gas-phase reaction Al(CH3CH(CH2)CH3)2(CH2CHCH2) → Al(CH3CH(CH2)CH3)(CH2CHCH2)(CH3) + CH3CHCH2; transition-state theory on ωB97M(2)//PBE0-D3(BJ) with Lindemann falloff (remark: the same calculation in ωB97M-V missed its lab check on main-group rates; a bond opens before this saddle, over an unknown barrier); upper bound on the rate constant as log10(k/s⁻¹), 300 °C, 100 Pa N2: -1.0
gas-phase reaction Ru(CH2CHCH2)2(cod) → Ru(CH2CHCH2)2 + cod, cod: 1,5-cyclooctadiene; a collision-limit estimate on PBE0-D3(BJ) with Lindemann falloff (remark: not checked against measurements; a ground state's spin is unsure); upper bound on the rate constant as log10(k/s⁻¹), 300 °C, 100 Pa N2: 0.6
gas-phase reaction Al(N(CH3)2)2I → Al(N(CH3)2)(CH3N)I + CH3; a collision-limit estimate on ωB97M(2)//PBE0-D3(BJ) with Lindemann falloff (remark: not checked against measurements); upper bound on the rate constant as log10(k/s⁻¹), 300 °C, 100 Pa N2: -13.8
gas-phase reaction IrO2 → IrO + O; a collision-limit estimate on ωB97M(2)//PBE0-D3(BJ) with Lindemann falloff (remark: not checked against measurements; spin-orbit coupling is treated only roughly); upper bound on the rate constant as log10(k/s⁻¹), 300 °C, 100 Pa N2: -42.9
gas-phase reaction SiI3CH2CHCH2 → CH2CHCH2 + SiI3; a collision-limit estimate on r2SCAN-D4//PBE0-D3(BJ) with Lindemann falloff (remark: not checked against measurements); upper bound on the rate constant as log10(k/s⁻¹), 300 °C, 100 Pa N2: -3.3
gas-phase reaction SiBrCl3 → SiCl3 + Br; a collision-limit estimate on CCSD(T)//PBE0-D3(BJ) with Lindemann falloff (remark: not checked against measurements); upper bound on the rate constant as log10(k/s⁻¹), 300 °C, 100 Pa N2: -18.5
the gas-phase reaction Ru(acac)2(CO)2 → Ru(acac)2(CO) + CO, acac: acetylacetonate; a collision-limit estimate on PBE0-D3(BJ) with Lindemann falloff (remark: not checked against measurements); upper bound on the rate constant as log10(k/s⁻¹), 300 °C, 100 Pa N2: 2.2
gas-phase reaction Al(CH3CH(CH2)CH3)2(acac) → Al(CH3CH(CH2)CH3)(CH3CHCH2)(acac) + CH3, acac: acetylacetonate; a collision-limit estimate on r2SCAN-D4//PBE0-D3(BJ) with Lindemann falloff (remark: not checked against measurements); upper bound on the rate constant as log10(k/s⁻¹), 300 °C, 100 Pa N2: -7.8
gas-phase reaction AlBr2Cl → AlBr2 + Cl; a collision-limit estimate on CCSD(T)//PBE0-D3(BJ) with Lindemann falloff (remark: not checked against measurements); upper bound on the rate constant as log10(k/s⁻¹), 300 °C, 100 Pa N2: -29.0
the gas-phase reaction CH3C(CH3)NC(CH3)O → CH3C(CH3)N + CH3CO; a collision-limit estimate on CCSD(T)//PBE0-D3(BJ) with Lindemann falloff (remark: not checked against measurements); upper bound on the rate constant as log10(k/s⁻¹), 300 °C, 100 Pa N2: -9.4
gas-phase reaction Ru(acac)2(CO)2 → Ru(acac)(CO)2 + acac, acac: acetylacetonate; a collision-limit estimate on r2SCAN-D4//PBE0-D3(BJ) with Lindemann falloff (remark: not checked against measurements); upper bound on the rate constant as log10(k/s⁻¹), 300 °C, 100 Pa N2: -7.2
gas-phase reaction Ni(EtCp)2 → NiH(EtCp) + cyclo[C(CHCH3)CHCHCHCH]; transition-state theory on ωB97M-V with Lindemann falloff (remark: this method missed its lab check on main-group rates; the saddle lies below the separated products; a bond opens before this saddle, over an unknown barrier); upper bound on the rate constant as log10(k/s⁻¹), 300 °C, 100 Pa N2: -8.1
the gas-phase reaction cyclo[C(CHCH3)CHCHCHCH] → cyclo[C(CHCH2)CHCHCHCH] + H; a collision-limit estimate on ωB97M-V//PBE0-D3(BJ) with Lindemann falloff (remark: not checked against measurements); upper bound on the rate constant as log10(k/s⁻¹), 300 °C, 100 Pa N2: -13.4
gas-phase reaction Al(CH3CH(CH2)CH3)2(MeCp) → Al(CH3CH(CH2)CH3)2 + MeCp; a collision-limit estimate on CCSD(T)//PBE0-D3(BJ) with Lindemann falloff (remark: not checked against measurements); upper bound on the rate constant as log10(k/s⁻¹), 300 °C, 100 Pa N2: -9.9
gas-phase reaction Ru(chd)(CO)3 → Ru(CO)3 + chd, chd: 1,3-cyclohexadiene; a collision-limit estimate on r2SCAN-D4//PBE0-D3(BJ) with Lindemann falloff (remark: not checked against measurements); upper bound on the rate constant as log10(k/s⁻¹), 300 °C, 100 Pa N2: -3.9
gas-phase reaction MoOF4 → MoOF3 + F; a collision-limit estimate on ωB97M(2)//PBE0-D3(BJ) with Lindemann falloff (remark: not checked against measurements); upper bound on the rate constant as log10(k/s⁻¹), 300 °C, 100 Pa N2: -20.7